{"compound": "cubic La₃NiO", "space_group": "Pm-3m, cubic", "method": "MACE-MPA-0 (machine-learned potential)", "remark": "without LO-TO splitting", "highest-frequency Γ mode without LO–TO splitting [cm⁻¹]": 236}
{"compound": "tetragonal lanthanum antimonide", "space_group": "P4/mmm, tetragonal", "method": "PBEsol", "remark": "without LO-TO splitting", "highest-frequency Γ mode without LO–TO splitting [cm⁻¹]": 104}
{"compound": "rhombohedral Pb₄Zn₃Se₇", "space_group": "R3m, rhombohedral", "method": "PET-OMat-S (machine-learned potential)", "remark": "without LO-TO splitting", "highest-frequency Γ mode without LO–TO splitting [cm⁻¹]": 181}
{"compound": "hexagonal ordered Ta₀.₅Nb₀.₅C", "space_group": "P-6m2, hexagonal", "system": "at p = 20 GPa", "method": "PBEsol", "remark": "without LO-TO splitting", "highest-frequency Γ mode without LO–TO splitting [cm⁻¹]": 802}